DFT-HSE06 run on GaInSSe2 in Cc, -0.5% biaxial strain in the (010) plane finished: calculated band gap = 2.10 eV
r²SCAN+D3(BJ)+SOC run on CdZr2N in Cmcm finished: calculated band gap = 0.00 eV
DFT-HSE06 run on In3Mg2 in R-3m finished: calculated band gap = 0.00 eV
PBE0 run on AlInSbBi in Pmm2, -0.8% biaxial strain in the (010) plane (remark: doubtful: the run may have ended in a false, metastable or unconverged electronic or spin state) finished: calculated band gap = 0.37 eV